| Compound | Space group | System | experiment | Functional | Remark | Result |
|---|---|---|---|---|---|---|
| Ti2MoN3 | P-3m1 | at 3 GPa | - | WC | - | DOS within ~0.2 eV of E$_F$ 0.506 states/eV per atom |
| Pt$_5$B | I4/mmm | - | - | DFT (r2SCAN) | doubtful: it includes the strain energy of another functional's geometry | E$_{form}$ -0.02 eV/atom |
| Pt$_5$Rh$_3$ | I4/mmm | -0.5% isotropic strain within the (001) plane | - | DFT-PBEsol | - | DOS within ~0.2 eV of E$_F$ 1.738 states/eV per atom; strain-induced change in total energy 0.868 meV per atom; mean in-plane stress (negative in compression) -1.891 GPa |
| GeTiO4 | P312 | - | - | DFT (r2SCAN) | - | m$_e$* 1.92 m0 |
| W3VSSe7 | P3m1 | - | - | PBE+D3(BJ) | - | net magnetic moment μ 0.07 Bohr magnetons per atom |
| ordered CrI$_{0.5}$Br$_{2.5}$ | - | two-dimensional crystal, biaxial in-plane strain ε = -2% | - | DFT-PBEsol | doubtful | ionisation energy 5.98 eV |
| Cs$_2$GeSe$_3$ | C2/m | - | - | DFT (r2SCAN) | - | mean bond length between the Ge site and its 4 nearest neighbours 2.376 Å |
| InGaSb2 | P3m1 | - | - | DFT-PBE | - | density ρ 5.340 g/cm3; mean nearest-neighbor separation 2.759 Å; a 4.535 Å; cell parameter along the c axis 14.95 Å; mean bond length between the Sb site and its 4 nearest neighbours 2.787 Å |
| fluorite zirconium dioxide | - | - | a = 5.08 Å (fluorite) | DFT-PBE | doubtful | mean nearest-neighbor separation 2.216 Å; a 5.118 Å; mean bond length between the Zr site and its 8 nearest neighbours 2.216 Å |
| antifluorite lithia | - | -2% isotropic strain within the (111) plane | unstrained Li2O (Fm-3m): band gap = 8.0 eV (single crystal) | GW (G0W0 from PBE) | - | theoretical bandgap 7.38 eV |
| YAlS$_3$ | Pm$\bar{3}$m | at 2.5 GPa | - | PW91 | - | volume 19.2 Å3/atom |
| HfGe$_4$SiN$_8$ | C2/m | - | - | DFT-PBE | - | mean bond length between the Hf site and its 6 nearest neighbours 2.122 Å |
| TiMg | P-6m2 | - | - | PET-OMat-S (machine-learned potential) | - | E$_{form}$ 0.21 eV/atom |
| Mo2PtNi | Pmmm | - | - | PET-OMat-S (machine-learned potential) | - | polycrystalline shear modulus in the Voigt-Reuss-Hill approximation 101.6 GPa; aggregate Young's modulus Y (VRH) 266.8 GPa; VRH Poisson's ratio 0.313; polycrystalline longitudinal elastic wave velocity v$_l$ 5.384 km/s; speed of sound (shear waves, polycrystal) 2.808 km/s; Θ$_D$ (elastic) 384.8 K |
| RbLiO | P6$_3$/mmc | - | - | optB88-vdW | - | compression modulus 45 GPa |
| Ba2Bi2O5 | P21/c | - | - | DFT-PBE | - | volume 19.7 Å3/atom |